Simulation summary

| crystal | space group | method | remark | formation enthalpy [eV per atom] |
|---|---|---|---|---|
| ordered HfGe0.5Si0.5O4 | C2/m, monoclinic | DFT (PBEsol) | doubtful: it includes the strain energy of another functional's geometry | -2.82 |
| Sn3CdS4 | C2/m | SevenNet-0 (machine-learned potential) | doubtful: it includes the strain energy of another functional's geometry | -0.41 |
| ZrHfTi2O8 | P-1 | SevenNet-0 (machine-learned potential) | - | -3.24 |
| PbCaSn2O6 | I-42m | WC | doubtful: it includes the strain energy of another functional's geometry | -1.93 |
| NaAu4Bi2 | R-3m, rhombohedral | SCAN | doubtful: it includes the strain energy of another functional's geometry | -0.05 |
| PdCo3 | P4/mmm, tetragonal | PET-OMat-S (machine-learned potential) | - | 0.05 |
| TiPdSi2 | Pmmm | DFT (PBE) | doubtful: it includes the strain energy of another functional's geometry | -0.51 |
| ordered Mg0.5Cd0.5Te | P-4m2, tetragonal | PBE+D3(BJ) | - | -0.57 |